Calculations on Ga2Se5 (space group C2/m) with optB86b-vdW yield a V/N of 25 Å³ per atom.
With r2SCAN+U, we obtain for a (001) slab of hexavanadium tridecaoxide (space group Cm) a surface energy of 0.4 J/m2.
Calculations on ZrBe16Ge7Si8P32 (space group I-4) with r2SCANh yield a V/N of 17 Å³ per atom.
Calculations on 3R-silver ferrite with r2SCANh yield a max. atomic moment of 4.00 μ_B, a saturation magnetization of 0.00 T and a ferromagnetic stabilization energy relative to the lowest competing magnetic order of -2 meV per magnetic atom.
Calculations on a (0001) slab of Zr5ZnPb3 (space group P63/mcm) with r²SCAN (remark: on (0001), with the saddle 0.84 eV below the gas) yield an activation barrier E_a for dissociative adsorption of H2O(g) calculated with the r2SCAN functional of 0.00 eV.
With r²SCAN, we obtain for a (100) slab of Cu8In7RhSe8S8 (space group C2) a surface energy of 0.5 J/m2.
With the study of a defect (r2SCAN, against HSE06's band edges, with one trapped carrier's self-interaction removed), we obtain for an Al-site vacancy (VAl) in MgGaAlO4 (space group P4122) a defect formation energy E_f (E_F at midgap, most favorable chemical potentials) of 4.44 eV.
With r2SCAN+rVV10, we obtain for Ho5CoSb2 (space group Pnma) a bulk modulus B of 67 GPa.
With r²SCAN, we obtain for ScCoSi (space group P4/nmm) (remark: the magnetic order is undecided) a net magnetic moment μ of 0.0 μB/atom.
With r2SCAN+rVV10, we obtain for a (12-1) slab of La5Te7 (space group P-1) a work function φ of 3.5 eV.
Calculations on the (102) surface of Pd13Zn3 (space group I4/mmm) with r²SCAN yield a r2SCAN-calculated energy of nondissociative adsorption of H2S of -0.86 eV.
With HSE, we obtain for InAsTe3 (space group R3m) (remark: without spin-orbit coupling) a calculated energy band gap of 0.2 eV.